Calculated properties

Within r²SCAN+U, Zn₂CoTeO₆ (space group C2/c) is found to have a calculated least direct gap of 1.52 eV.